Simulation summary

compound, space group, theory, maximum site-projected spin moment [μB]
orthorhombic TaVO₅, Pnma, r²SCAN, 0.000